DFT results

With r²SCAN, we obtain for RuNiV$_2$ in P4/mmm, tetragonal a largest spin magnetic moment in an atom-centered sphere of 0.55 μB.

Calculations on Mn$_4$V$_3$Ge in Pmmm, orthorhombic with r²SCAN yield a V/N of 13.7 Å³ per atom.

Calculations on iron trifluoride in Pm$\bar{3}$m, cubic with r²SCAN+U yield a Néel temperature of 465 K, a T$_{MFA}$ of 657 K, a Weiss temperature θ$_W$ of -718 K, a magnon energy bandwidth of 68 meV and a spin-wave velocity v$_{sw}$ (maximum) of 23 km s⁻¹. In the lab, FeF3 (R-3c) shows a Curie-Weiss temperature of -610 K (crystalline). In the lab, FeF3 (rhombohedral, R-3c) shows a Néel temperature of 363.11 K (Mossbauer).

With r²SCAN, we obtain for Al$_9$Ni$_3$Ca$_2$ in C2/c, monoclinic a V/N of 15.8 Å³ per atom.